Formula	System	Theory	Remark	net Bader charge of the rhodium atom in the ground state [e]	Bader charge on core-ionised Rh, counting the hole's positive charge [e]	Spread of the Rh 3d5/2 initial-state shifts across like atoms (highest minus lowest) [eV]
uncovered (111) face of rhodium	surface Rh atom (bonded to 9 Rh, and to C and Co of the adsorbate; 0.2 Å above the adsorbate-free surface's top heavy atom; one of 2 alike) beside reacted dicobalt hexacarbonyl tert-butylacetylene (split into C10H10Co2O4 (on Rh) and 2 × CO (on Rh)), adsorption density 1.01 nm⁻²	r2SCAN on r2SCAN+rVV10 geometries	other products may be lower	0.01	-0.10	0.22